{"formula": "Hf6PdGa2", "sg": "P-62m, no. 189", "case": "neutral Ga vacancy, 27-atom cell, from the pure elements", "xc": "r2SCAN+SOC", "remark": "doubtful: it includes the strain energy of another functional's geometry", "energy of formation [eV]": 3.54}
{"formula": "Hf3Co2PtGe3", "sg": "Amm2, no. 38", "xc": "PBEsol+DMFT", "largest local d moment surviving at long times in the paramagnet [Bohr magnetons]": 0.352, "largest unscreened (instantaneous) d-shell local moment [Bohr magnetons]": 1.457, "quasiparticle mass enhancement": 1.342}